Simulation summary

When the etch reaction TiO2(s) + 4 Htfac(g) → Ti(tfac)4(g) + 2 H2O(g) (tfac = trifluoroacetylacetonate) of crystalline TiO₂ [P42/mnm] is calculated with HSE06-D3(BJ)//r2SCAN+rVV10 (remark: only r2SCAN+rVV10 has a lab check's verdict), the overall reaction energy per atom removed is 0.91 eV.